WRe in Pm-3m, cubic was studied in DFT (PBE), where its volume equals 16 A^3/atom.
SrAl2HfO6 in R32 was studied in r²SCAN+rVV10, where its volume equals 10 A^3/atom.